DFT results

Calculations on Pt4GeSi3 (R3m) with PBEsol yield an E_f of -0.54 eV per atom.
With PET-OMAD-S (machine-learned potential), we obtain for a 2D slab of GeIn2STe3 an E_f of -0.23 eV per atom.
With PBEsol, we obtain for LuGa2AlO6 (R3) an E_f of -2.67 eV per atom.
With r2SCAN+rVV10, we obtain for WHfCSi (R3m) (remark: doubtful: it includes the strain energy of another functional's geometry) an E_f of -0.33 eV per atom.
Calculations on AlNbRu2 (P4/mmm) with r2SCAN yield an E_f of -0.63 eV per atom.
Calculations on a 2D slab of HfTiZr2Te8 with r2SCAN (remark: doubtful: it includes the strain energy of another functional's geometry) yield an E_f of -0.95 eV per atom.
Calculations on NbVS4 (P-6m2) with LDA yield an E_f of -1.10 eV per atom.
With TPSS, we obtain for InBAsP (Pmm2) an E_f of 0.17 eV per atom.